According to r2SCAN+rVV10, the etch step *ZrBr + HBr(g) → *ZrBr-Br + H (on 1 O), where Br is shared with Zr (HBr splitting its H-Br bond; once the site has reacted with 1 HBr) on bare (001)-oriented monoclinic ZrO2 surface (cell area 1.07 nm²) (remark: the saddle may be that of another motion; the surface is metastable, as it has a lower form) has a Zr-Br distance at the transition state (a bond that the reaction forms) of 4.26 Å, a bromine–hydrogen separation in the transition state for the bond that breaks of 1.43 angstrom and a ν_imag(TS) (lower bound) of 211 cm⁻¹.